Simulation summary

Formula & Space group & Theory & Result \\
\hline
CuAu3Te2 & R-3m & r2SCAN+rVV10 & electric field gradient V$_{zz}$ at Au -42.6 ×10²¹ V/m²; (V$_{xx}$ − V$_{yy}$)/V$_{zz}$ at the Au site 0.25 \\
Ca2Rh3Ir2B4 & Fmmm & r²SCAN & electric field gradient V$_{zz}$ at Ir 29.9 ×10²¹ V/m²; (V$_{xx}$ − V$_{yy}$)/V$_{zz}$ at the Ir site 0.34 \\
MgZrHg$_{2}$ & P4/mmm, no. 123 & r²SCAN & electric field gradient V$_{zz}$ at Hg -6.37 ×10²¹ V/m² \\
La$_{3}$CoGa$_{2}$ & C2/c, no. 15 & r²SCAN & electric field gradient V$_{zz}$ at Co 9.91 ×10²¹ V/m²; (V$_{xx}$ − V$_{yy}$)/V$_{zz}$ at the Co site 0.82; Co NQCC (absolute value) 101 MHz; highest Co NQR frequency 20.0 MHz; electric field gradient V$_{zz}$ at Ga -4.10 ×10²¹ V/m²; (V$_{xx}$ − V$_{yy}$)/V$_{zz}$ at the Ga site 0.60 \\
Rh$_{14}$IrPt & Amm2, no. 38 & r²SCAN & electric field gradient V$_{zz}$ at Ir -0.92 ×10²¹ V/m²; (V$_{xx}$ − V$_{yy}$)/V$_{zz}$ at the Ir site 0.82; Ir NQCC (absolute value) 18.2 MHz; highest Ir NQR frequency 10.1 MHz; electric field gradient V$_{zz}$ at Pt 1.39 ×10²¹ V/m²; (V$_{xx}$ − V$_{yy}$)/V$_{zz}$ at the Pt site 0.31 \\
V$_{4}$AuSnC$_{2}$ & P$\bar{6}$m2, no. 187 & r²SCAN & electric field gradient V$_{zz}$ at C 0.11 ×10²¹ V/m²; (V$_{xx}$ − V$_{yy}$)/V$_{zz}$ at the C site 0.31 \\
Sr$_{8}$IrAu$_{2}$ & C2/m, no. 12 & r2SCAN+rVV10 & electric field gradient V$_{zz}$ at Ir 3.98 ×10²¹ V/m²; (V$_{xx}$ − V$_{yy}$)/V$_{zz}$ at the Ir site 0.84; Ir NQCC (absolute value) 78.5 MHz; highest Ir NQR frequency 43.6 MHz; electric field gradient V$_{zz}$ at Au -4.29 ×10²¹ V/m²; (V$_{xx}$ − V$_{yy}$)/V$_{zz}$ at the Au site 0.26 \\
C5H3Cl2HgI2N & C2/c & r2SCAN+rVV10 & electric field gradient V$_{zz}$ at Hg -40.2 ×10²¹ V/m²; (V$_{xx}$ − V$_{yy}$)/V$_{zz}$ at the Hg site 0.47; Hg NQCC (absolute value) 376 MHz; highest Hg NQR frequency 195 MHz \\
Pt2AuGa4 & C2/m & r²SCAN & electric field gradient V$_{zz}$ at Pt -23.6 ×10²¹ V/m²; (V$_{xx}$ − V$_{yy}$)/V$_{zz}$ at the Pt site 0.05; electric field gradient V$_{zz}$ at Au -35.7 ×10²¹ V/m²; (V$_{xx}$ − V$_{yy}$)/V$_{zz}$ at the Au site 0.03; Au NQCC (absolute value) 472 MHz; highest Au NQR frequency 236 MHz \\
GdOsB$_{2}$ & Pnma, no. 62 & r²SCAN & electric field gradient V$_{zz}$ at Os 19.0 ×10²¹ V/m²; (V$_{xx}$ − V$_{yy}$)/V$_{zz}$ at the Os site 0.66 \\
Zr$_{2}$NiOsBi$_{2}$ & I$\bar{4}$2d, no. 122 & r²SCAN & electric field gradient V$_{zz}$ at Os 0.95 ×10²¹ V/m²; (V$_{xx}$ − V$_{yy}$)/V$_{zz}$ at the Os site 0.00; Os NQCC (absolute value) 19.9 MHz; highest Os NQR frequency 9.93 MHz \\
HfRh$_{2}$Pt & P4/mmm, no. 123 & r²SCAN & electric field gradient V$_{zz}$ at Hf 1.49 ×10²¹ V/m²; Hf NQCC (absolute value) 121 MHz; highest Hf NQR frequency 26.0 MHz; (V$_{xx}$ − V$_{yy}$)/V$_{zz}$ at the Rh site 0.12 \\